DFT results

According to r2SCAN+rVV10, GePdSe3 (#12) has an elastic shear modulus of 13.5 GPa, a Young's modulus (Y) of 34.6 GPa, a negative ratio of transverse to axial strain of 0.28, a density of 5.65 g/cm3, a bulk modulus under hydrostatic loading of 22.4 GPa and a universal anisotropy of 3.9.
At the r²SCAN level, Fe4Mn (#87) shows an elastic shear modulus of 64.0 GPa, a Young's modulus (Y) of 168 GPa, a negative ratio of transverse to axial strain of 0.31, a density of 7.47 g/cm3, a bulk modulus under hydrostatic loading of 147 GPa and a universal anisotropy of 1.9.
At the r²SCAN level, Ba4O12Sn3Sr (#229) shows an elastic shear modulus of 55.6 GPa, a Young's modulus (Y) of 144 GPa, a negative ratio of transverse to axial strain of 0.29, a density of 6.30 g/cm3, a bulk modulus under hydrostatic loading of 116 GPa and a universal anisotropy of 0.64.
At the r²SCAN level, AlCoRhZn (#216) shows an elastic shear modulus of 92.9 GPa, a Young's modulus (Y) of 236 GPa, a negative ratio of transverse to axial strain of 0.27, a density of 8.36 g/cm3, a bulk modulus under hydrostatic loading of 169 GPa and a universal anisotropy of 0.56.
According to r2SCAN+rVV10, La2SbN (Pnma) has an elastic shear modulus of 22.5 GPa, a Young's modulus (Y) of 57.7 GPa, a negative ratio of transverse to axial strain of 0.28, a density of 6.26 g/cm3, a bulk modulus under hydrostatic loading of 37.4 GPa and a universal anisotropy of 4.7.
At the r²SCAN level, Y2Co3IrP4 (P-4m2) shows an elastic shear modulus of 95.2 GPa, a Young's modulus (Y) of 241 GPa, a negative ratio of transverse to axial strain of 0.27, a density of 7.86 g/cm3, a bulk modulus under hydrostatic loading of 171 GPa and a universal anisotropy of 0.06.
At the r2SCAN+U level, Ca2CrVO7 (Cm) shows an elastic shear modulus of 30.2 GPa, a Young's modulus (Y) of 80.5 GPa, a negative ratio of transverse to axial strain of 0.33, a density of 3.05 g/cm3, a bulk modulus under hydrostatic loading of 77.1 GPa and a universal anisotropy of 1.6.
According to r2SCAN+rVV10, LaSe4Sr3 (#65) has an elastic shear modulus of 33.0 GPa, a Young's modulus (Y) of 82.1 GPa, a negative ratio of transverse to axial strain of 0.24, a density of 5.04 g/cm3, a bulk modulus under hydrostatic loading of 53.4 GPa and a universal anisotropy of 1.2.
At the r²SCAN level, BaO5Sr2Zr (#71) shows an elastic shear modulus of 53.3 GPa, a Young's modulus (Y) of 138 GPa, a negative ratio of transverse to axial strain of 0.29, a density of 5.38 g/cm3, a bulk modulus under hydrostatic loading of 109 GPa and a universal anisotropy of 1.4.
At the r²SCAN level, HfZn2Zr (#225) shows an elastic shear modulus of 53.4 GPa, a Young's modulus (Y) of 140 GPa, a negative ratio of transverse to axial strain of 0.31, a density of 9.24 g/cm3, a bulk modulus under hydrostatic loading of 120 GPa and a universal anisotropy of 1.7.
According to r²SCAN, AgSc2Zn3 (#69) has an elastic shear modulus of 47.9 GPa, a Young's modulus (Y) of 121 GPa, a negative ratio of transverse to axial strain of 0.27, a density of 6.19 g/cm3, a bulk modulus under hydrostatic loading of 83.9 GPa and a universal anisotropy of 0.40.
At the r²SCAN level, Ca3N8Ta3Ti (#166) shows an elastic shear modulus of 139 GPa, a Young's modulus (Y) of 336 GPa, a negative ratio of transverse to axial strain of 0.21, a density of 7.31 g/cm3, a bulk modulus under hydrostatic loading of 188 GPa and a universal anisotropy of 0.28.